First-principles data

compound & space group & case & method & adsorption energy of atomic hydrogen on a surface anion [eV] \\
\hline
CrSnAsO6 & P312 & (11-22) surface, on: anion & r²SCAN+U & -1.81 \\
Ba$_2$YBiO$_6$ & R$\bar{3}$ & (01$\bar{1}$2) surface plane, on: anion & DFT-r2SCAN & -1.49 \\
Ra3Co2O7 & P2/c & (100) surface & DFT-r2SCAN & -1.96 \\
brunogeierite (Fe$_2$GeO$_4$) & - & (0 0 1) surface plane, on: anion, u: Fe 4 & r²SCAN+U with 4 eV on Fe & -1.66 \\
Ga$_2$V$_4$O$_9$ & C2/c & (1 0 $\bar{1}$) surface plane & r²SCAN+U & -0.07 \\
Mn$_3$WO$_6$ & R$\bar{3}$ & (11$\bar{2}$0) surface plane & r²SCAN+U & -0.39 \\
Mg2TiO4 & Cmmm & (201) surface, on: anion & r²SCAN+U & 0.06 \\
orthorhombic YFeO3 & Pnma & (121) surface, on: anion, u: Fe 1 & r²SCAN+U with 1 eV on Fe & -0.98 \\
SrTa$_2$O$_6$ & Pnma & (0 1 0) surface plane & DFT-r2SCAN & 1.26 \\
Gd$_2$Mo$_4$O$_{15}$ & P$\bar{1}$ & (1 $\bar{1}$ 0) surface plane & r²SCAN+U & -0.73 \\
tetragonal BaTiO3 & P4mm & (210) surface & DFT-r2SCAN & 0.10 \\
Sc$_2$TiO$_5$ & Cmcm & (1 1 0) surface plane, on: anion & r²SCAN+U & 0.33 \\